First-principles data

We ran r2SCAN+rVV10 on Fe5AgSe2 (P4mm) and found that its mass per unit volume is 6.69 g/cm³, its ΔE vs. competing phases is 120 meV/atom, its cohesive energy per atom is 4.22 eV/atom and its DOS at EF is 0.44 per eV per atom.
We ran r2SCAN+rVV10 on hexagonal As2Au2CaSr (P-6m2) and found that its ΔEf is -1.02 eV/atom.